RPBE ΔSCF on r²SCAN+rVV10 geometries run on clean Mo(110), O atom (bonded to C, and to Mo of the surface) of intact adsorbed tricarbonyl(2,3-dimethylbutadiene)ruthenium, areal coverage of 0.89 per square nanometer (remark: not checked against measurements; at best metastable, as a reacted form is lower) finished: O 1s core-electron binding energy shift (ΔCEBE) relative to O attached to C in an isolated Ru(dmbd)(CO)3 molecule, after adding the adsorbate-free slab's work function = -3.77 eV
HSE06 ΔSCF run on HfO2/SiO2 doped with La on (001)-oriented Si, O atom (bonded to 2 Si at 1.62 to 1.82 Å and 1 La at 2.48 Å; 0.4 Å into the amorphous SiO2 from the SiO2/HfO2 interface nearest the channel's lower face) in a stack (remark: atoms' shifts narrowly missed their lab check; one small model of the interface) finished: O 1s core-level shift relative to the mean binding energy inside the amorphous SiO2 on the channel's top face = -0.69 eV
PBEsol ΔSCF on HSE06 geometries run on SiO2 on Si(001) (model 4), O atom (bonded to 1 H at 0.96 Å and 1 Si at 1.61 Å with an angle of 120°; 3.3 Å into the amorphous SiO2 from the interface) in a stack (remark: atoms' shifts narrowly missed their lab check; one small model of the interface) finished: O 1s XPS peak shift towards higher binding energy from the average position inside the amorphous SiO2 = 0.03 eV, initial-state contribution to the O 1s core-level shift relative to the mean line inside the amorphous SiO2 = -0.15 eV, O 1s binding-energy shift due to final-state effects (reference: average line inside the amorphous SiO2 film) = 0.18 eV
PBEsol ΔSCF on r²SCAN geometries run on bixbyite indium sesquioxide in Ia-3, cubic, complex formed by a vacant In site and the H interstitial, charge -2, on the In site with 6 O at 2.13 to 2.23 Å, atom: O with 1 H at 0.99 Å and 3 In at 2.21 to 2.32 Å, 1.0 Å from the defect (remark: such values missed their lab check) finished: binding-energy shift of the O 1s photoemission peak from its position in the defect-free material = 0.65 eV
r²SCAN ΔSCF run on amorphous InGaZnO4, O atom (of a hydroxyl; neighbours Ga at 1.92 Å (which has 5 O), Ga at 2.06 Å (5 O); H at 0.979 Å; 0.98 Å from the defect) at interstitial H (charge -1; as a hydroxyl; nearest metals Ga at 2.4 Å, Ga at 2.6 Å, Zn at 2.9 Å, In at 2.9 Å and Zn at 3.0 Å) (remark: a learned potential made the glass; it may ionize in a larger cell; metals trap two of the electrons, and in HSE06 such forms are almost never as stable as charge +1; includes a lasting rearrangement of the glass; without the cell's charged background, about 0.2 eV higher per unit of positive charge) finished: O 1s core-level binding energy shift relative to the O average in the defect-free film = 1.82 eV
r²SCAN ΔSCF on HSE06 geometries run on Al2O3 on In-terminated InAs(001), O atom (bonded to 3 Al at 1.81 to 1.92 Å; 5.3 Å into the amorphous Al2O3 from the interface) in a stack (remark: atoms' shifts narrowly missed their lab check; one small model of the interface) finished: O 1s XPS peak shift towards higher binding energy from the average position inside the amorphous Al2O3 = 0.00 eV
r²SCAN ΔSCF on HSE06 geometries run on o-HfO2(100)/a-SiO2 heterostructure, O atom (bonded to 2 Si at 1.61 to 1.62 Å with an angle of 142°; 5.9 Å into the amorphous SiO2 from the interface) in a stack (remark: atoms' shifts narrowly missed their lab check; one small model of the interface; includes this model's interface dipole) finished: O 1s binding energy minus its mean value inside the orthorhombic HfO2 = 2.02 eV
PBEsol ΔSCF on r²SCAN geometries run on α-quartz silicon dioxide in P3221, trigonal, complex formed by Hf incorporated on the Si sublattice and the H interstitial, charge +1, atom: O with 1 H at 1.00 Å, 1 Si at 1.71 Å and 1 Hf at 2.09 Å, 1.0 Å from the defect (remark: such values missed their lab check) finished: binding-energy shift of the O 1s photoemission peak from its position in the defect-free material = 2.93 eV
r²SCAN ΔSCF on r²SCAN+rVV10 geometries run on clean Cu(111), O atom (bonded to S) of intact adsorbed MeSO3H, areal coverage of 1.14 per square nanometer (remark: not checked against measurements) finished: core-level O 1s binding-energy shift (relative to O bonded to S in gaseous MeSO3H, after adding the adsorbate-free surface's work function) = -1.36 eV, initial-state part of the O 1s shift (relative to O bonded to S in gaseous MeSO3H, after adding the adsorbate-free surface's work function) = 0.49 eV, final-state (screening) part of the O 1s shift (relative to O bonded to S in gaseous MeSO3H, after adding the adsorbate-free surface's work function) = -1.85 eV
LAK ΔSCF on r²SCAN geometries run on amorphous indium gallium oxide with an atomic In:Ga ratio of 1:1, O atom (neighbours Ga at 1.86 Å (which has 5 O), In at 2.10 Å (5 O), In at 2.17 Å (6 O), Ga at 2.31 Å (5 O)), melt-quench model no. 2, without defects (remark: not checked against measurements; a learned potential made the glass) finished: O 1s core-level binding energy shift relative to the O average in the defect-free film = 0.02 eV
HSE06 ΔSCF on r²SCAN geometries run on amorphous indium zinc oxide with an atomic In:Zn ratio of 1:3, O atom (of a hydroxyl; neighbours Zn at 1.97 Å (which has 4 O), Zn at 2.17 Å (5 O), Zn at 2.37 Å (5 O); H at 0.985 Å; 0.98 Å from the defect) at interstitial H (charge -1; as a hydroxyl; nearest metals Zn at 2.3 Å, Zn at 2.4 Å, Zn at 2.5 Å, Zn at 2.7 Å and Zn at 2.9 Å) (remark: a learned potential made the glass; it may ionize in a larger cell; metals trap two of the electrons, and in HSE06 such forms are almost never as stable as charge +1; includes a lasting rearrangement of the glass; without the cell's charged background, about 0.2 eV higher per unit of positive charge) finished: O 1s core-level binding energy shift relative to the O average in the defect-free film = 0.09 eV
HSE06 ΔSCF on r²SCAN geometries run on hafnium zirconate (HfZrO4) in Pc, monoclinic, complex formed by C incorporated on the O sublattice and the H interstitial, polar orthorhombic phase, Hf and Zr in alternate (001) planes, charge +3, on the O site with 2 Zr at 2.04 to 2.16 Å and 1 Hf at 2.13 Å, atom: O with 1 C at 1.45 Å, 2 Zr at 2.20 to 2.28 Å and 1 Hf at 2.36 Å, 1.4 Å from the defect (remark: such values missed their lab check) finished: O 1s core-level shift relative to the same site in the perfect crystal = 2.76 eV, O 1s core-level shift with respect to the site-averaged pristine bulk value = 2.52 eV
PBEsol ΔSCF on HSE06 geometries run on bilayer model 2 of a-SiO2 on top of a-InGaZnO4, O atom (bonded to 1 H at 0.97 Å, 2 Zn at 1.99 to 2.02 Å and 1 In at 2.28 Å; bonded to the added H; 1.0 Å into the amorphous InGaZnO4 from the interface) at interstitial H (charge +1; 0.1 Å into the amorphous InGaZnO4 from the interface) in a stack (remark: atoms' shifts narrowly missed their lab check; one small model of the interface) finished: O 1s binding energy shift relative to the average inside the defect-free amorphous InGaZnO4 = 2.45 eV, O 1s ΔBE (initial-state part, ref. mean BE inside a-InGaZnO4 without the defect) = 1.64 eV, final-state term in ΔE_B(O 1s), taking the interior mean of the defect-free amorphous InGaZnO4 as zero = 0.81 eV
PBEsol ΔSCF on r²SCAN+rVV10 geometries run on Si(100)-(2×1), with one H on each dimer atom, O atom (in C5H6F3O2; bonded to H and C; donating an H bond to O) of reacted trifluoroacetylacetone (enol) (turned into C5H6F3O2 (with H from the slab, on Si)), coverage 0.85 per nm² (remark: not checked against measurements; other products may be lower) finished: core-level O 1s binding-energy shift (relative to O bonded to C in gaseous Htfac) = -0.51 eV
HSE06 ΔSCF on r²SCAN geometries run on hexagonal germanium oxide, vacant Ge site, charge 0, atom: O with 2 Ge at 1.72 to 1.73 Å, 2.5 Å from the defect (remark: such values missed their lab check) finished: binding-energy shift of the O 1s photoemission peak from its position in the defect-free material = -0.33 eV
r²SCAN ΔSCF on HSE06 geometries run on SiO2/Si3N4 stack, O atom (bonded to 2 Si at 1.67 to 1.68 Å and 1 Na at 2.56 Å; bonded to the added Na; 4.1 Å into the amorphous SiO2 from the interface) at interstitial Na (charge +1; 2.9 Å into the amorphous SiO2 from the interface) in a stack (remark: atoms' shifts narrowly missed their lab check; one small model of the interface) finished: O 1s core-level shift relative to the same atom in the defect-free structure = 1.05 eV
HSE06 ΔSCF on r²SCAN geometries run on alpha-Al2O3 in R-3c, Si on Al's site next to a vacancy of Al, charge -2, atom: O with 1 Si at 1.76 Å and 2 Al at 1.80 to 1.81 Å, 1.8 Å from the defect (remark: such values missed their lab check) finished: binding-energy shift of the O 1s photoemission peak from its position in the defect-free material = -0.89 eV
r²SCAN ΔSCF run on amorphous indium gallium oxide with an atomic In:Ga ratio of 3:1, O atom (neighbours Ga at 1.82 Å (which has 4 O), In at 2.08 Å (5 O), In at 2.13 Å (5 O); 2.39 Å from the defect) at an O vacancy (charge +2; the missing O was bonded to 4 In; nearest metals In at 2.4 Å, In at 2.5 Å, In at 2.6 Å, In at 3.1 Å and In at 3.2 Å) (remark: not checked against measurements; a learned potential made the glass; includes a lasting rearrangement of the glass; without the cell's charged background, about 0.2 eV higher per unit of positive charge) finished: O 1s core-level binding energy shift relative to the O average in the defect-free film = 0.34 eV
HSE06 ΔSCF on r²SCAN geometries run on amorphous indium gallium oxide with an atomic In:Ga ratio of 2:1, O atom (neighbours In at 2.13 Å (which has 6 O), In at 2.16 Å (6 O), In at 2.17 Å (6 O), In at 2.35 Å (6 O); 2.87 Å from the defect) at interstitial H (charge -1; as H on metal; nearest metals In at 1.8 Å, In at 2.2 Å, In at 2.5 Å, In at 3.0 Å and In at 3.2 Å) (remark: not checked against measurements; a learned potential made the glass; usually not the lowest form at this charge; includes a lasting rearrangement of the glass; without the cell's charged background, about 0.2 eV higher per unit of positive charge) finished: O 1s core-level binding energy shift relative to the O average in the defect-free film = -0.03 eV
r²SCAN ΔSCF on r²SCAN+rVV10 geometries run on clean CoSi2(111) surface with Si–Co–Si trilayer termination, O atom (bonded to 2 Si and Co of the surface) of reacted O3 (split into 2 × O (on Si) and O (on Co and Si)), areal coverage of 0.91 per square nanometer (remark: not checked against measurements; other products may be lower) finished: O 1s core-level shift (CLS) in binding energy from O bonded to O in the free O3 molecule, after addition of the adsorbate-free work function = -5.11 eV, initial-state part of the O 1s XPS chemical shift relative to oxygen bonded to one neighboring oxygen in O3 vapor (work function of the surface before adsorption added) = -1.46 eV, final-state contribution to the O 1s core-level shift relative to O bonded to O in gas-phase O3 after adding the work function of the adsorbate-free surface = -3.65 eV
PBEsol ΔSCF on r²SCAN geometries run on Al2O3 (amorphous) between the (110) faces of two tungsten electrodes, O atom (bonded to 1 Al at 1.83 Å and 2 W at 2.02 to 2.08 Å; 1.5 Å into the amorphous Al2O3 from the electrode's outer plane) in a stack (remark: atoms' shifts narrowly missed their lab check; one small model of the interface; the stack has a lower, rebuilt form; the shift's zero is unsure by a few tenths of an eV) finished: O 1s core-level shift with respect to the mean binding energy in a-Al2O3 3–5.5 Å from the metal = -1.17 eV, initial-state O 1s binding-energy shift, referenced to the average in the a-Al2O3 at 3–5.5 Å from the metal = 0.39 eV, O 1s final-state shift vs. the mean BE in a-Al2O3 at 3–5.5 Å from the metal = -1.56 eV
r²SCAN ΔSCF run on amorphous mixed oxide of indium, gallium and zinc in the atomic proportions 1:2:1, O atom (neighbours In at 2.05 Å (which has 5 O), In at 2.09 Å (6 O), Zn at 2.10 Å (4 O), In at 2.56 Å (5 O); 2.44 Å from the defect) at interstitial H (charge -1; as H on metal; nearest metals Zn at 1.7 Å, In at 2.0 Å, In at 2.6 Å, Zn at 3.0 Å and Ga at 3.1 Å) (remark: not checked against measurements; a learned potential made the glass; usually not the lowest form at this charge; without the cell's charged background, about 0.2 eV higher per unit of positive charge) finished: O 1s core-level binding energy shift relative to the O average in the defect-free film = -0.85 eV
HSE06 ΔSCF run on Al2O3 film on the Al0.25Ga0.75N(0001) substrate, O atom (bonded to 3 Al at 1.76 to 1.86 Å; 2.9 Å from the defect's centre; 1.3 Å into the amorphous Al2O3 from the interface at the N face (000-1) of Al0.25Ga0.75N) at an O vacancy (charge 0; 3.9 Å into the amorphous Al2O3 from the interface at the N face (000-1) of Al0.25Ga0.75N) in a stack (remark: atoms' shifts narrowly missed their lab check; one small model of the interface; the glass has partly ordered) finished: O 1s binding energy shift relative to the average inside the defect-free amorphous Al2O3 = 0.24 eV
PBEsol ΔSCF on r²SCAN geometries run on monoclinic zirconium oxide, La incorporated on the Zr sublattice, charge -1, atom: O with 2 Zr at 1.98 to 2.10 Å and 1 La at 2.27 Å, 2.3 Å from the defect (remark: such values missed their lab check) finished: O 1s core-level shift relative to the same site in the perfect crystal = -0.46 eV, O 1s core-level shift with respect to the site-averaged pristine bulk value = -0.69 eV